Q: What does DFT (LDA) give for Cl₆Li₂Zr (space group R-3) (remark: doubtful)?
A: The effective mass of electrons is 2.68 m_0.

Q: What does hybrid DFT (HSE06) give for As₁₂Mg₄P₆S (space group I-43m)?
A: The effective mass of electrons is 0.84 m_0.